Calculated properties

crystal	space group	method	result
Sc3Al5	No. 63	DFT-r2SCAN	ρλ product along the least favorable axis 20.5 ×10⁻¹⁶ Ω m²
MgAl5	No. 38	DFT-r2SCAN	ρλ product along the least favorable axis 7.72 ×10⁻¹⁶ Ω m²
CaPd2Sn	No. 59	DFT-r2SCAN	ρλ product along the least favorable axis 28.1 ×10⁻¹⁶ Ω m²
MnPdTe6	No. 148	r2SCAN+rVV10	ρλ product along the least favorable axis 21.6 ×10⁻¹⁶ Ω m²; spin polarization of the current 3 %
YPdSn3	No. 107	DFT-r2SCAN	ρλ product along the least favorable axis 59.8 ×10⁻¹⁶ Ω m²
Ba5Ga3	I4/mcm	DFT-r2SCAN	ρλ product along the least favorable axis 56.7 ×10⁻¹⁶ Ω m²; spin polarization of the current 31 %
Co4Ga3Al	No. 123	DFT-r2SCAN	ρλ product along the least favorable axis 29.3 ×10⁻¹⁶ Ω m²
TiMoCo6	No. 25	DFT-r2SCAN	ρλ product along the least favorable axis 28.3 ×10⁻¹⁶ Ω m²